Simulation summary

cubic ZrOS; hybrid DFT (HSE06); calculated E_g^dir: 4.24 eV
AlCrO4F [C2/m, monoclinic]; r²SCAN+rVV10; calculated E_g^dir: 2.75 eV
h-BN-type ZnO [P63/mmc]; hybrid DFT (HSE06); calculated E_g^dir: 2.79 eV; vs lab value: ZnO (P63mc): band gap = 3.34 eV
ZnMoN2 [P6_3/mmc, hexagonal]; hybrid DFT (HSE06); calculated E_g^dir: 2.37 eV